Calculated properties

## crystalline Os3Re on amorphous ZrO2 with 4.5 O/nm² between them
DFT (r2SCAN) results
remark: a learned potential made the glass
work function of the parted electrode: 5.812 eV
unrelaxed work of separation: 1.757 J/m²

## Pt3Al on amorphous HfO2
DFT (r2SCAN) results
remark: a learned potential made the glass
work function of the parted electrode: 4.898 eV
unrelaxed work of separation: 2.023 J/m²

## W3Rh/a-HfO2 interface
DFT (r2SCAN) results
remark: a learned potential made the glass
work function of the parted electrode: 4.299 eV
unrelaxed work of separation: 2.507 J/m²

## crystalline Mo3TiC4 on amorphous ZrO2 with 2 O/nm² between them
DFT (r2SCAN) results
remark: a learned potential made the glass
work function of the parted electrode: 5.265 eV
unrelaxed work of separation: 2.663 J/m²

## largely disordered AuZn/a-ZrO2 interface, with 4.5 O/nm² at the interface
DFT (r2SCAN) results
remark: a learned potential made the glass
work function of the parted electrode: 5.637 eV

## crystalline Zr3AlC4/a-HfO2 interface, with 4.5 O/nm² at the interface
DFT (r2SCAN) results
remark: a learned potential made the glass
work function of the parted electrode: 4.695 eV

## crystalline Pt3Au on amorphous HfSiO4
DFT (r2SCAN) results
remark: a learned potential made the glass
work function of the parted electrode: 5.609 eV
unrelaxed work of separation: 0.574 J/m²

## crystalline Hf3TaC4 on amorphous HfSiO4 with 7 O/nm² between them
DFT (r2SCAN) results
remark: a learned potential made the glass
work function of the parted electrode: 4.758 eV